MoTe₂ (molybdenum(IV) telluride) in P2₁/m
functional: DFT-LDA
density of states within about 0.4 eV of the Fermi level: 0.349 states/eV per atom

Ge₂SbInTe₅ in P3m1
functional: DFT (PBEsol)
density of states within about 0.4 eV of the Fermi level: 0.269 states/eV per atom

fcc ruthenium metal
functional: DFT-LDA
density of states within about 0.4 eV of the Fermi level: 1.021 states/eV per atom

Si₆C₅Ge in P3m1, at 3 GPa
functional: GFN1-xTB (tight binding)
density of states within about 0.4 eV of the Fermi level: 0.184 states/eV per atom

Mg₇V in I4/mmm
functional: DFT-LDA
density of states within about 0.4 eV of the Fermi level: 0.514 states/eV per atom
largest spin moment on one atom: 3.301 μB

B₃AlN₃As in P3m1
functional: PBEsol+D3(BJ)
density of states within about 0.4 eV of the Fermi level: 0.100 states/eV per atom

W₃NbS₇Se in P3m1, +2% biaxial strain in the (0001) plane
functional: optB88-vdW
remark: doubtful
density of states within about 0.4 eV of the Fermi level: 0.197 states/eV per atom

PdIr₃GeSi in Pmma
functional: DFT (PBE)
density of states within about 0.4 eV of the Fermi level: 0.566 states/eV per atom

Si₂CGe in P3m1, at 16 GPa
functional: DFT (PBEsol)
density of states within about 0.4 eV of the Fermi level: 0.250 states/eV per atom

MnFeRh₂ in P4/mmm
functional: DFT (PBEsol)
density of states within about 0.4 eV of the Fermi level: 0.910 states/eV per atom
largest spin moment on one atom: 3.289 μB

Ti4W3IrSi8 in Pm, +2% uniaxial strain along [010]
functional: DFT (PBE)
density of states within about 0.4 eV of the Fermi level: 0.597 states/eV per atom

NbWV₂O₈ in Cmm2, +2.4% biaxial strain in the (100) plane, other dimensions held
functional: DFT (PBE)
density of states within about 0.4 eV of the Fermi level: 0.442 states/eV per atom
spin polarisation near the Fermi level: 32.15 %
largest spin moment on one atom: 1.754 μB

WTi₃O₈ in Cm
functional: DFT-LDA
density of states within about 0.4 eV of the Fermi level: 0.216 states/eV per atom

NbZr2SiO8 in P-4m2
functional: r2SCAN meta-GGA
remark: doubtful
density of states within about 0.4 eV of the Fermi level: 0.220 states/eV per atom

Mn2Fe3Ni7 in Fmmm, -1% biaxial strain in the (001) plane
functional: r2SCAN meta-GGA
density of states within about 0.4 eV of the Fermi level: 0.632 states/eV per atom
spin polarisation near the Fermi level: -49.73 %
largest spin moment on one atom: 3.327 μB

TiV₃O₈ in P2/m
functional: r2SCAN meta-GGA
density of states within about 0.4 eV of the Fermi level: 0.399 states/eV per atom
spin polarisation near the Fermi level: 99.65 %
largest spin moment on one atom: 1.305 μB